DFT results

Crystal	System	Functional	Remark	Result
amorphous Al2O3 with 7.2 OH/nm²	reaction C6H4N3* + H* → benzotriazole at a full inhibitor layer of benzotriazole (bound by benzotriazole + OH* → C6H4N3* + H2O; 3.6 per nm²), slab cell with a surface area of 1.11 nm²	transition-state theory on HSE06-D3(BJ)//r2SCAN+rVV10	r2SCAN+rVV10 missed its lab check on layers' densities and losses; one patch of a glass that a learned potential made; other bonds change too; the slab has a lower form	log10(k_rev/s⁻¹) at 250 °C 11.8; E_a for desorption of the gaseous product (Arrhenius, 250 °C) 1.56 eV; log10 k_des (k_des in s⁻¹) for the gaseous product at 250 °C 2.7
4H-SiC(0001) surface with one OH group bonded to each topmost Si	reaction O-H* + RuO4 → O-RuO3(OH)*, 0.98 nm² slab cell, gas phase at 10 Pa	transition-state theory on rev-vdW-DF2//r2SCAN+rVV10	this method missed its lab check on sticking probabilities; a higher saddle may lie on the way; on the hexagonally stacked one of this polytype's two terraces; the path was followed in a higher electronic state	log10(k_rev/s⁻¹) at 250 °C 11.5
bare Cu(111)	reaction HfCl4 → HfCl3* + Cl* at a full inhibitor layer of acetylacetone (enol) (bound by Hacac → C5H7O2* + ½ H2; 2.7 per nm²), less one molecule per cell,, 1.48 nm² cell, gas at 10 Pa	transition-state theory on optB88-vdW//r2SCAN+rVV10	not checked against measurements; with estimated vibrations	log10(k_rev/s⁻¹) at 250 °C 11.6
clean tungsten (110) surface	reaction Hf(MeCp)2Me(OMe) → C14H19HfO* + H* (by C-H scission; Hf(MeCp)2Me(OMe) = methoxo(methyl)bis(methylcyclopentadienyl)hafnium) at a full inhibitor layer of ethanol (bound by EtOH → C2H5O* + ½ H2; 6.7 per nm²), 1.48 nm² slab cell, gas phase at 10 Pa	transition-state theory on r2SCAN+rVV10	not checked against measurements; a product has no bond to the surface, and might desorb; an unconfirmed saddle; its electronic state is in doubt; the inhibitors move aside, over an unknown barrier; with estimated vibrations	log10(k_rev/s⁻¹) at 250 °C -0.4
amorphous HfO2 with 6.7 OH/nm²	reaction [C6H13S]* + HfCl4 → Cl* + [C6H13S]HfCl3 at a full inhibitor layer of hexanethiol (bound by HexSH + OH* → C6H13S* + H2O; 4.2 per nm²), 1.19 nm² slab cell, gas phase at 10 Pa	transition-state theory on optB88-vdW//r2SCAN+rVV10	not checked against measurements; from a constrained structure, not a true saddle; in the adsorbed product the ligand only bridges to the surface; one patch of a glass that a learned potential made; other bonds change too; the top may be a constrained point on the way into the layer; with estimated vibrations	log10(k_rev/s⁻¹) at 250 °C 7.3
clean TiN(100)	reaction MoOF4 → MoOF3* + F* at a full inhibitor layer of acetylacetone (enol) (bound by Hacac → C5H7O2* + ½ H2; 3.4 per nm²), 1.78 nm² slab cell, gas phase at 10 Pa	transition-state theory on r2SCAN+rVV10	not checked against measurements; each molecule is taken to wait as the bound ion; with estimated vibrations	log10(k_rev/s⁻¹) at 400 °C 4.3
clean ruthenium (0001) surface	reaction Ru(EtCp)(dmpd) → C14H19Ru* + H* (by C-H scission; Ru(EtCp)(dmpd) = (2,4-dimethylpentadienyl)(ethylcyclopentadienyl)ruthenium) at a full inhibitor layer of butylphosphonic acid (bound by BuPO3H2 → PC4H10O3* + ½ H2; 5.7 per nm²), less one molecule per cell,, 1.57 nm² slab cell, gas phase at 10 Pa	transition-state theory on optB88-vdW//r2SCAN+rVV10	not checked against measurements; a higher saddle may lie on the way; a product has no bond to the surface, and might desorb; an unconfirmed saddle; the reference layer relaxed to a lower form; with estimated vibrations	log10(k_rev/s⁻¹) at 250 °C -6.7
clean cobalt (0001) surface	reaction Ru(tmm)(CO)3 → C7H5O3Ru* + H* (by C-H scission; Ru(tmm)(CO)3 = tricarbonyl(trimethylenemethane)ruthenium) at a full inhibitor layer of acetylacetone (enol) (bound by Hacac → C5H7O2* + ½ H2; 2.7 per nm²), less one molecule per cell,, 1.47 nm² slab cell, gas phase at 10 Pa	transition-state theory on optB88-vdW//r2SCAN+rVV10	not checked against measurements; an unconfirmed saddle; no path to this product was searched; the inhibitors move aside, over an unknown barrier; with estimated vibrations	log10(k_rev/s⁻¹) at 250 °C 5.7